Computed values

F$_6$SnZn (R$\bar{3}$, no. 148); HSE (remark: doubtful: it includes the strain energy of another functional's geometry); formation energy -2.56 eV/atom
La$_4$MgZn$_2$ (R$\bar{3}$m, no. 166); GGA-PBEsol; volume 28.0 Å³/atom
C6H2B2Cl2Se4 (P-1), at 2 GPa; HSE06+D3; calculated smallest direct gap 3.781 eV
Ca$_2$Co$_3$Ge$_2$P$_2$Pd (C2, no. 5); PET-OMat-S (machine-learned potential); lowest optical phonon at the zone centre (negative if imaginary) 97.45 cm⁻¹
AgAlCd$_2$S$_4$ (Ama2, no. 40); GGA-PBEsol; mean electron effective mass 0.16 m_e
Cd$_2$SeTe$_5$Zn$_4$ (P3m1, no. 156); r²SCAN; bulk modulus 47 GPa
alpha-MnMoO4-type CrO$_4$V; HSE; calculated band gap 3.30 eV; vs experiment: CrO4V (phase II): band gap 2.6 eV
BePb$_2$SnTe$_4$ (P2/m, no. 10); MACE-MPA-0 (machine-learned potential) (remark: without LO-TO splitting); highest zone-center phonon frequency 351 cm-1